Computed values

Formula; Space group; Case; Theory; Remark; Result
C3Si2; R3m, no. 160; under an applied pressure of 2 GPa; SCAN; -; density of states N(E) averaged over approximately E_F ± 0.2 eV 0.059 states/eV per atom
Mn3MoNb2; R-3m, no. 166; -; DFT (r2SCAN); doubtful; "density of states N(E) averaged over approximately E_F ± 0.2 eV 0.705 states/eV per atom; spin polarization around the Fermi energy 32.99 %; largest local spin magnetic moment μ_spin 2.279 μB"